Computed values

- F-terminated wurtzite ZnO(101̄0) with 11.9 F/nm², ligand transfer F* + HBr → Br* + HF, which hands Br to a top Zn atom (originally bonded to 4 F and 1 O), 1.34 nm² slab cell: RPBE//r²SCAN+rVV10 (remark: r2SCAN+rVV10 missed its lab check on barriers; a higher saddle may lie on the way; the saddle covers only a later part of the step; the saddle covers only part of the step; the surface is metastable, as it has a lower form) reverse barrier (from the adsorbed products) 0.92 eV